Calculated properties

MgAg2Cu [I4/mmm], +1.2% (110) biaxial strain | EAM (force field) (remark: without LO-TO splitting) | top zone-centre optical mode 307 cm⁻¹
HfTaAl2 [Cmmm] | PET-OMAD-S (machine-learned potential) (remark: without LO-TO splitting) | top zone-centre optical mode 319 cm⁻¹
Mg2Sc2Cu [I4/mmm] | r²SCAN (remark: without LO-TO splitting) | top zone-centre optical mode 266 cm⁻¹
LaCd2 [Fd-3m] | HSE (remark: without LO-TO splitting) | top zone-centre optical mode 157 cm⁻¹
Cd4HgZnS6 [P3m1] | MACE-MPA-0 (machine-learned potential) (remark: without LO-TO splitting) | top zone-centre optical mode 292 cm⁻¹
ilmenite-type MgSnO3 [R-3] | r²SCAN (remark: without LO-TO splitting) | top zone-centre optical mode 640 cm⁻¹
Sr2La2O2Te3 [C2/m] | SevenNet-l3i5 (machine-learned potential) (remark: without LO-TO splitting) | top zone-centre optical mode 505 cm⁻¹
Mg2Pb2SnS5 [R3m] | MACE-MPA-0 (machine-learned potential) (remark: without LO-TO splitting) | top zone-centre optical mode 291 cm⁻¹